DFT results

| crystal | symmetry | case | functional | surface energy γ [J/m2] |
|---|---|---|---|---|
| CaLuAg2 | Fm-3m | (331) surface | r2SCAN | 0.9 |
| hexagonal intermetallic YMgIn | No. 189 | (10$\bar{1}$0) slab | PBE | 1.1 |
| PdTl2 | I4/mcm | (100) surface | PBE | 0.5 |
| tetragonal intermetallic LiPr$_2$Ni$_2$ | No. 127 | (201) slab, NM calculation | r2SCAN | 0.9 |
| tetragonal samarium ruthenium aluminum boride SmRu$_2$Al$_2$B | No. 123 | (001) slab | r2SCAN | 1.6 |
| orthorhombic intermetallic Ba$_3$Pb$_5$ | No. 63 | (100) slab | PBE | 0.4 |
| WB3 | P-3m1 | (10-10) surface | r2SCAN | 3.2 |
| BaPb3 | Pm-3m | (111) surface | PBE | 0.3 |
| monoclinic BiBrCl$_6$ | No. 5 | (100) slab | vdW-DF3-opt2 | 0.1 |
| Cr3Si-type Mo$_3$Si | - | (210) slab | r2SCAN | 2.9 |
| cubic scandium iridium boride ScIr$_3$B | No. 221 | (111) slab | r2SCAN | 2.2 |
| monoclinic intermetallic Nb$_2$Sn$_5$ | No. 12 | (010) slab, another cut of the same face | r²SCAN+rVV10 | 0.8 |
| trigonal thallium lutetium telluride TlLuTe$_2$ | No. 164 | (0001) slab | r²SCAN+rVV10 | 0.3 |
| tetragonal intermetallic BaMg$_2$Pt$_2$ | No. 139 | (103) slab | r2SCAN | 0.8 |
| LaBiO3 | P4/nmm | (001) surface | r²SCAN+D4 | 0.2 |
| CsLaRh₄P₄ | P4/mmm, No. 123 | (001) slab | r2SCAN | 0.3 |